With rev-vdW-DF2, we obtain for gaseous Zn(hmds)2 (from the P21/c crystal, 4 f.u. per primitive cell) a lowest harmonic wavenumber of 8 cm⁻¹. Calculations on gaseous Cu(C11H19O2)(C8H18Si2) (C11H19O2 has SMILES CC(C)CC(=O)C=C([O-])C(C)(C)C, C8H18Si2 has SMILES C[Si](C)(C)C#C[Si](C)(C)C) (from the P21/c crystal, 4 f.u. per primitive cell) with rev-vdW-DF2 yield a lowest harmonic wavenumber of 11 cm⁻¹.